DFT results

Within HSE, tetragonal LiTlZn₂O₄ in I4̄2m is found to have a calculated band gap of 1.84 eV.
tetragonal Sr₂Ni₄BiSb₃ in P4̄m2 was studied in r²SCAN, where its density equals 7.72 g/cm³.
Within r²SCAN, orthorhombic LaCoSi₃ in Cmmm is found to have an electrons per atom (filled shells, La 5d) of 2.4, a band centre from the Fermi level (filled shells, La 5d) of -2.76 eV, an electrons per atom (filled shells, La 4f) of 0.2, a band centre from the Fermi level (filled shells, La 4f) of -1.91 eV, an electrons per atom (filled shells, Co 3d) of 8.0 and a band centre from the Fermi level (filled shells, Co 3d) of -1.76 eV.
monoclinic Na₂PbHfCl₈ in P2/m was studied in r²SCAN+rVV10, where its electrons per atom (filled shells, Pb 6s) equals 2.0, its band centre from the valence band top (filled shells, Pb 6s) equals -6.34 eV, its electrons per atom (filled shells, Pb 6p) equals 1.2, its electrons per atom (filled shells, Hf 5d) equals 2.4, its electrons per atom (filled shells, Cl 3p) equals 5.5 and its band centre from the valence band top (filled shells, Cl 3p) equals -2.54 eV.
Within r²SCAN, rhombohedral La₂Rh₃As in R3̄m is found to have a unscreened plasma energy of free electrons of 4.23 eV, a least unscreened plasma energy over polarisations of 3.52 eV, a lowest plasmon of 12.18 eV, a plasmonic quality −ε1/ε2 at 633 nm of 0.11, a sunlight absorbed by an opaque piece of 42 % and a daylight through a 10 nm film of 25 %.
orthorhombic BaAg₂CrSe₄ in I222 was studied in r²SCAN+rVV10, where its field gradient Vzz (Cr) equals 2.18 ×10²¹ V/m², its field gradient's asymmetry (Cr) equals 0.56, its quadrupole coupling size (Cr) equals 7.89 MHz, its highest NQR line (Cr) equals 4.15 MHz, its field gradient Vzz (Se) equals -14.2 ×10²¹ V/m² and its field gradient's asymmetry (Se) equals 0.50.
Within r²SCAN, orthorhombic LaPu₂N₄ in Cmc2₁ is found to have a hole mass (along b) of 1.7 m_e, a hole mass (along a) of 3.7 m_e and a hole mass (along c) of 14 m_e.
monoclinic ScZrTe₃ in C2/m was studied in r²SCAN+rVV10, where its unscreened plasma energy of free electrons equals 3.06 eV, its least unscreened plasma energy over polarisations equals 2.21 eV, its lowest plasmon equals 16.90 eV, its sunlight absorbed by an opaque piece equals 61 %, its daylight through a 10 nm film equals 35 % and its width of hyperbolic range equals 0.00 eV.